{"formula": "Si₂Ge-back-bonded Ge dangling bond near the interface of SiO2 with strain-free Si0.75Ge0.25(001)", "case": "0.9 Å into the Si0.75Ge0.25 from interface 1, total charge 0, reaction: Ge• + NH3 → Ge-NH2 + H", "xc": "HISS", "remark": "one path at one site in one model; the bonds that change differ from those named; the released atom ends up bonded, not free; not checked against measurements", "reverse barrier [eV]": 0.12}
{"formula": "bare α-quartz SiO2(0001), closed by siloxane bridges", "case": "reaction SiMe3(NMe2) → SiMe3* + NMe2* (dissociative adsorption), 1.44 nm² cell", "xc": "RPBE//r²SCAN+rVV10", "remark": "r2SCAN+rVV10 missed its lab check on barriers; another bond may react more easily; may be largely strain", "reverse barrier [eV]": 0.13}